We ran HSE06 on Li_Pd in Zn₂Pd₃Hf₃ [P6₃/mcm] (1 out of 12) and found that its DOS within ~0.4 eV of E_F is 0.495 states/eV per atom.
When Zn substituting for Pt (site 2 of 3) in CoPt5Ni4 [P4/mmm] (20% Zn) is calculated with r2SCAN, the DOS within ~0.4 eV of E_F is 0.933 states/eV per atom, the DOS spin polarization near E_F is -51.41 %, the total spin moment m_s of the cell is 5.878 Bohr magnetons and the highest spin magnetic moment among all atomic sites is 2.130 Bohr magnetons.
When Ti_Hf in Co₃MnHf₂ [P6₃/mmc] (1 out of 12) is calculated with PBEsol (remark: not the ground state), the DOS within ~0.4 eV of E_F is 1.196 states/eV per atom, the DOS spin polarization near E_F is 1.03 %, the total spin moment m_s of the cell is 2.094 Bohr magnetons and the highest spin magnetic moment among all atomic sites is 0.545 Bohr magnetons.
When TaSc₁₀Ge₅ [C2/m] (short dopant–dopant distance) is calculated with HSE06, the DOS within ~0.4 eV of E_F is 0.562 states/eV per atom.